Computed values

At the PBEsol level, tetragonal Nb1 Pd6 Sc1 in No. 123 shows a D(E) averaged from about 0.4 eV below to about 0.4 eV above EF of 0.477 states/eV per atom.
At the LDA level, the (100) surface of Mg4AgCu in I422 (9.7 Å film) (remark: doubtful) shows a D(E) averaged from about 0.2 eV below to about 0.2 eV above EF of 0.404 states/eV per atom.
At the PBEsol level, Al4AsPSb2 in P2/m shows an atomic volume of 19.9 A^3/atom.
At the r2SCAN level, the orthorhombic Ag2 S4 Sn1 Ti1 (0 1 0) surface in No. 31 (t_film = 13.1 Å) shows a surface energy per unit area of 0.19 J/m2.
According to r2SCAN, a Cl dopant on an O site (Cl_O) (4-fold site) in rhombohedral O6 Ta3 Ti1 in No. 148 (1 in every 24 substituted) has a largest local spin magnetic moment μ_spin of 0.177 μB.
At the rev-vdW-DF2 level, tetragonal Rh4 Sb1 Sn3 Sr2 in No. 115 shows a D(E) averaged from about 0.4 eV below to about 0.4 eV above EF of 0.578 states/eV per atom.
At the EAM (force field) level, the (100) surface of TiNi4Cu3 in I4/mmm (7.3 Å film) shows a surface energy per unit area of 1.67 J/m2.
At the r2SCAN level, a neutral Y vacancy in Y2Pt9Ag in P4/mmm (24-atom cell, from the pure elements) shows a formation enthalpy of 5.70 eV.
According to r2SCAN, orthorhombic Ag1 Cr1 Se3 Sn1 in No. 63 has an atomic volume of 23.7 A^3/atom.
At the HSE06 level, a neutral missing Ba atom (v_Ba) in tetragonal Ba1 Ca1 Mg1 in No. 107 (27-site supercell, all Δμ = 0 relative to the elemental phases) (remark: doubtful: it includes the strain energy of another functional's geometry) shows a formation enthalpy of 1.27 eV.
According to r2SCAN, hexagonal ordered Zr2CTe0.5Se0.5 in No. 187 has a formation energy of -1.25 eV atom⁻¹.
In the lab, KNiF3 (Pm-3m) shows a band gap of 6.2 eV (cubic perovskite, approximate value). According to LDA, perovskite potassium nickel trifluoride has a calculated largest spacing between adjacent energy levels near the Fermi level of 0.871 eV and a calculated energy of the lowest unoccupied state relative to the highest occupied state of 0.871 eV.